Calculated properties

At the DFT-LDA level, neutral P on the As site (PAs) in In$_2$PAs (P$\bar{4}$m2) (32-atom host supercell) shows a calculated gap between filled and empty levels of 0.080 eV. According to GGA-PBEsol, magnesium antimonide (P$\bar{3}$m1) has a calculated gap between filled and empty levels of 0.111 eV. At the r²SCAN level, a Cd substitutional on In (CdIn) in Al$_3$InAsSb$_3$ (R3m) (1/4 substitution) (remark: doubtful: the moment doesn't fit the electron count, so bands are partly filled on this k-mesh) shows a calculated gap between filled and empty levels of 0.000 eV. At the GGA-PBEsol level, a neutral Be vacancy defect (VBe) in Co$_2$BeO$_3$ (Imm2) (30-atom host supercell) shows a calculated gap between filled and empty levels of 0.074 eV. According to r²SCAN, a neutral Si vacancy defect (VSi) in SnSi$_2$Ge$_3$ (I$\bar{4}$m2) (+1% biaxial strain in the (001) plane, 54-atom supercell) has a calculated gap between filled and empty levels of 0.000 eV. According to DFT-LDA, neutral S on the Se site (SSe) in Mo$_2$S$_2$SeTe (P3m1) (24-atom host supercell) has a calculated gap between filled and empty levels of 0.194 eV. At the GGA-PBE level, an Ag substitutional on Pt (AgPt) in yttrium platinum bismuthide (F$\bar{4}$3m) (1/8 substitution) shows a calculated gap between filled and empty levels of 0.000 eV. According to GGA-PBE, Sb substituting for Mo (site 2 of 2) in WMoS2Se2 (Pm) (1 in 4) (remark: doubtful: the moment doesn't fit the electron count, so bands are partly filled on this k-mesh) has a calculated gap between filled and empty levels of 0.000 eV. At the GGA-PBE level, skutterudite rhodium triantimonide shows a calculated gap between filled and empty levels of 0.000 eV. According to r²SCAN, an O substitutional on N (ON) (site 3 of 3) in Al$_2$Ga$_2$N$_3$P (Pm) (1/12 substitution) has a calculated gap between filled and empty levels of 0.000 eV. At the PBE+D3(BJ) level, a neutral lattice vacancy (VSe) in selenium (P3$_1$21) (27-atom host supercell) shows a calculated gap between filled and empty levels of 0.000 eV. According to DFT-LDA, a neutral S-on-W antisite in 2H-WS2 (P63/mmc) (24-atom cell) (remark: doubtful: the k-points may have missed a band edge, or a crossing of bands) has a calculated gap between filled and empty levels of 0.139 eV. At the DFT-LDA level, SiGe7 (P-43m) shows a calculated gap between filled and empty levels of 0.000 eV. According to DFT-LDA, a Bi substitutional on W (BiW) (next to 6 Se) in W$_2$SSe$_3$ (P3m1) (25% Bi doping) has a calculated gap between filled and empty levels of 0.000 eV. According to HSE06@PBE, a neutral native N interstitial (N$_{i}$) in GeSi$_5$N$_8$ (Pm) (42-atom host supercell) has a calculated gap between filled and empty levels of 2.441 eV, a net spin moment of the cell of 1 μB and a largest spin moment on one atom of 0.162 μB. According to PBE0, N substituting for C (5-fold site) in rhombohedral Al4C3 (R-3m) (1 in 12) has a calculated gap between filled and empty levels of 0.000 eV.